Simulation summary

Compound; Space group; Method; Remark; Energy of mixing from SiSbTe3 and SiSbS3 in the R-3 structure [meV/atom]
S3Sb2Si2Te3; P1; DFT (LDA); doubtful: it includes the strain energy of another functional's geometry; 16.77